Compound; Space group; Case; Method; Remark; Result
monoclinic HfO2; -; pair made of Ti incorporated on the Hf sublattice and a vacant O site (Ti(Hf)–Va(O)), charge 0, spin 1, on the O site with 3 Hf at a mean 2.08 Å, about C1 symmetry, nucleus: Ti with 6 O at 2.04 to 2.26 Å, part of the defect and with the most spin; r2SCAN on HSE06 geometries; "transition-metal guests' couplings missed their lab check; much of the isotropic part may be the PAW potential's error; the orbital term is left out, and may be large; in a test radical the isotropic part was over 25% off the all-electron value"; ⁴⁷Ti isotropic hyperfine coupling constant -4.81 MHz
rutile TiO2; P42/mnm; Al on Ti's site, charge +1, spin 1, about Cs symmetry, nucleus: Ti with 6 O at 1.84 to 2.15 Å, 2.15 Å from the atom with the most spin, mean of 2 alike; DFT-HSE06; -; "⁴⁷Ti isotropic hyperfine coupling constant 1.42 MHz; ⁴⁷Ti anisotropic hyperfine coupling b (A∥ = a + 2b) -0.08 MHz; ⁴⁷Ti quadrupolar coupling constant -18.2 MHz; quadrupolar asymmetry parameter ηQ 0.46; spin-up minus spin-down electron count in the atom's Voronoi cell -0.019 electrons; atomic s spin population ρs (PAW sphere) -0.001 electrons"
4H-SiC; -; pair made of Ti incorporated on the Si sublattice and a vacant C site (Ti(Si)–Va(C)), 4H polytype, charge +1, spin 1/2, on the hexagonal site of C and the quasi-cubic site of Si, about Cs symmetry, nucleus: Ti with 3 C at 2.00 to 2.13 Å, part of the defect and with the most spin; DD-PBE0 on HSE06 geometries; "transition-metal guests' couplings missed their lab check; much of the isotropic part may be the PAW potential's error; the orbital term is left out, and may be large"; ⁴⁷Ti isotropic hyperfine coupling constant 5.56 MHz
wurtzite GaN; -; interstitial Ti (Ti(i)), charge +2, spin 1, about C3v symmetry, nucleus: Ti with 6 N at 2.12 to 2.34 Å and 6 Ga at 2.34 to 2.65 Å, part of the defect and with the most spin; r2SCAN on HSE06 geometries; "transition-metal guests' couplings missed their lab check; much of the isotropic part may be the PAW potential's error; the orbital term is left out, and may be large; in a test radical the isotropic part was over 25% off the all-electron value"; ⁴⁷Ti isotropic hyperfine coupling constant 13.6 MHz
diamond cubic Si; Fd-3m; interstitial Ti, charge +2, spin 1, about C3v symmetry, nucleus: Ti with 10 Si at 2.48 to 2.81 Å, part of the defect and with the most spin; DFT-HSE06; "transition-metal guests' couplings missed their lab check; much of the isotropic part may be the PAW potential's error; the orbital term is left out, and may be large"; ⁴⁷Ti isotropic hyperfine coupling constant 17.5 MHz
tetragonal TiSrO3; I4/mcm; vacant Ti site (Va(Ti)), charge -3, spin 1/2, about C1 symmetry, nucleus: Ti with 6 O at 1.85 to 2.07 Å, 3.94 Å from the atom with the most spin; r2SCAN on HSE06 geometries; "this charge is never the stable one; some of the distortion may be the host's own; in a test radical the isotropic part was over 25% off the all-electron value"; "⁴⁷Ti isotropic hyperfine coupling constant 1.80 MHz; ⁴⁷Ti anisotropic hyperfine coupling b (A∥ = a + 2b) -0.32 MHz"
beta-Si3N4; -; interstitial Ti (Ti(i)), charge 0, spin 1, about Ci symmetry, nucleus: Ti with 6 N at 2.44 to 2.46 Å and 6 Si at 2.71 to 2.81 Å, part of the defect and with the most spin; DD-PBE0 on HSE06 geometries; "transition-metal guests' couplings missed their lab check; this charge is never the stable one; much of the isotropic part may be the PAW potential's error; the orbital term is left out, and may be large"; ⁴⁷Ti isotropic hyperfine coupling constant -12.5 MHz
C; Fd-3m; Ti on C's site, charge -1, spin 1/2, about D2d symmetry, nucleus: Ti with 12 C at 1.85 to 2.58 Å, part of the defect and with the most spin; r2SCAN on HSE06 geometries; "transition-metal guests' couplings missed their lab check; much of the isotropic part may be the PAW potential's error; the orbital term is left out, and may be large; in a test radical the isotropic part was over 25% off the all-electron value"; ⁴⁷Ti isotropic hyperfine coupling constant 12.3 MHz
bixbyite In2O3; -; pair made of Ti incorporated on the In sublattice and a vacant In site (Ti(In)–Va(In)), charge -1, spin 1/2, on the In site with 6 O at a mean 2.18 Å and the In site with 6 O at a mean 2.19 Å, about C1 symmetry, nucleus: Ti with 6 O at 1.82 to 2.22 Å, part of the defect, 5.28 Å from the atom with the most spin; r2SCAN on HSE06 geometries; "transition-metal guests' couplings missed their lab check; this charge is never the stable one; in a test radical the isotropic part was over 25% off the all-electron value"; "⁴⁷Ti isotropic hyperfine coupling constant 0.06 MHz; ⁴⁷Ti anisotropic hyperfine coupling b (A∥ = a + 2b) -0.03 MHz"